First-principles data

1. cubic nickel monoaluminide (NiAl) (No. 221), randomly distributed substitutional Nb on Al sites, 6.1 per 100 lattice sites, i.e. 12% of the Al sublattice, ferromagnetic initialization: DFT (PBEsol) minimum Nb–Nb nearest-neighbor distance 2.63 Å, closest Nb···Al contact 2.80 Å, closest Nb···Ni contact 2.46 Å, minimum Al–Al nearest-neighbor distance 2.79 Å, closest Al···Ni contact 2.35 Å, minimum Ni–Ni nearest-neighbor distance 2.62 Å